Within r²SCAN-D4//ωB97X-D3(BJ), the appearance of O⁺ from gaseous CO(OH)2 under electron impact (co-products: C(OH)2 + 2 e⁻) (parent molecule: carbonic acid) is found to have a reaction threshold energy from thermochemistry at 0 K of 20.59 eV.
Within B3LYP-D4/C-PCM, the first transition state in the aqueous cleavage of the Si-N bond of Si(SiH3)(NH2)2-NHSiH3 (a cluster model of silicon-rich nitride) by water (helped by H3PO4) (3 further explicit waters, etchant at 1 mol/L, associative path; at this point: Si-O forms) is found to have a silicon–nitrogen separation along the bond to the leaving group of 1.746 angstrom, a magnitude of the imaginary frequency ν‡ of 70 cm-1, a forming Si–O bond distance of 2.535 angstrom and an angle between the forming bond and the leaving-group bond of 82 deg.
Within GGA-PBEsol, B_i at the C54-TiSi2(001)/TiN(111) CSL interface (Ti-terminated TiN) (solute density one per 1.38 nm², 7:19 coincidence cell, 4.2° rotation, TiN strained by -3.1% and -3.6%, cell setting with a shortest and c longest) (remark: not checked against measurements; an idealized interface, with no sites tried inside the TiN; the host has moments that may be an artifact; the interface was relaxed in a higher electronic state) is found to have a segregation energy of the most favorable segregation site, with respect to an interstitial site in bulk TiSi2 (negative for binding) of -1.16 eV.
A Zn atom (bonded to 4 O; 3.99 Å from the defect) at interstitial H (charge +1; as a hydroxyl; nearest metals Zn at 2.6 Å, In at 2.6 Å, In at 2.7 Å, Ga at 3.4 Å and Ga at 3.4 Å) in melt-quenched amorphous InGaZnO4 (quench rate 270 K/ps) was studied in HSE06 on r²SCAN geometries (remark: such values missed their lab check; a learned potential made the glass), where its electric quadrupole interaction constant C_Q(⁶⁷Zn) equals 10.6 MHz.
Within RPBE, Si-for-Al substitution at the Σ5 (210)[001] symmetric tilt grain boundary in RuAl of CsCl type (solute coverage of one atom per 1.19 nm²) (remark: not checked against measurements) is found to have an energy change on moving the solute from a substitutional site in bulk RuAl to the most stable segregation site of -0.37 eV.
Ta on Ti's site at the top of the slip by 1/2[1-10] on (110) in TiN in Fm-3m was studied in r²SCAN (remark: not checked against measurements), where its E_seg at the site nearest the fault plane, negative for binding equals -0.131 eV.
a 4-atom Ni cluster on bare β-Si3N4(0001) (most stable structure located, not reacted with the substrate) was studied in GGA-PBEsol (remark: the same calculation in r2SCAN+rVV10 missed its lab check; the surface is metastable, as it has a lower form), where its energy per atom to break the cluster up completely into isolated adatoms on the surface equals -0.05 eV, its ΔE for detaching one adatom to infinite separation on the surface equals 0.06 eV, its formation energy per metal atom (reference: bulk metal) equals 0.39 eV, its per-atom atomisation energy of the adsorbed cluster into gas-phase atoms, leaving the clean slab equals 5.07 eV and its fragmentation energy, N → 2 + 2 atoms, both fragments adsorbed equals -0.02 eV.
As migration by the interstitial mechanism in monoclinic HfO2 in P21/c (path: the lowest for long-range travel within one plane, charge -1) was studied in GGA-PBEsol (remark: not checked against measurements), where its lowest principal value of the elastic dipole difference, saddle point minus orientation-averaged ground state (positive = expansive) equals 3.4 eV, its intermediate principal component of the activation elastic dipole, saddle point minus orientation-averaged ground state (positive if it expands the crystal) equals 14.0 eV and its highest principal value of the activation elastic dipole tensor (saddle point minus orientation-averaged ground state, positive for expansion) equals 29.9 eV.